Simulation summary

compound  symmetry  system  method  remark  work function [eV]
PdSn  -  (110)-cut slab, approx. thickness 10 Å, Si instead of the outermost Sn  DFT (r2SCAN)  -  4.5
CaMn₂NP  -  (100)-cut slab, thickness: approx. 7 Å, indexing: ordered cell, substitution: Zn for outermost Mn  HSE12s  doubtful: this k-mesh is coarse for a metal  4.0
Ti₂NbRu₃  -  (110)-cut slab, film thickness ~9 Å, {110}-oriented with respect to the parent cubic axes, Ir in place of the outermost Ru  HISS  -  4.8
Pd₄Au₃Sn₂ (010) surface  C2/m, monoclinic  8.3 Å slab  hybrid DFT (HSE06)  -  4.7
Ag₇Al₃ (110) surface  Pmm2, orthorhombic  4.7 Å slab  hybrid DFT (HSE06)  -  4.3
Ti₃Se (100) surface  I4̄, tetragonal  10.1 Å slab  hybrid DFT (HSE06)  -  3.2
HfCuGe₂ (100) surface  P4/nmm, tetragonal  9.4 Å slab  vdW-DF3-opt1  -  4.6
U2Pd2In  P4/mbm  (100) surface, 11.2 Å film  DFT-PBEsol  -  3.4
Pt₃Ag₇ (110) surface  Pmm2, orthorhombic  6.9 Å slab  DFT-PBEsol  -  5.0
Y₂RhSi₂ (010) surface  C2/m, monoclinic  6.3 Å slab  DFT-PBEsol  -  3.8
NbW₂Mo₂S₁₀  Cm, monoclinic  two-dimensional structure, 1-layer  r2SCAN+D3(BJ)  -  6.0
PdZrSb₂  -  (100)-cut slab, thickness: approx. 8 Å, indexing: ordered cell, substitution: Bi for outermost Sb  DFT-PBEsol  -  4.2
ZrNiGe half-Heusler (110) surface  -  6.2 Å slab  DFT-PBEsol  -  4.0
BaCaCu2Si2  P-3m1  (11-20) surface, 8.2 Å film  DFT (LDA)  -  3.6
MgSc₂Ir  -  (110)-cut slab, thickness: approx. 9 Å, indexing: ordered cell, substitution: Co for outermost Ir  DFT (r2SCAN)  -  3.6
Ti₂InS (112̄0) surface  R3m, rhombohedral  8.4 Å slab  hybrid DFT (HSE06)  -  3.5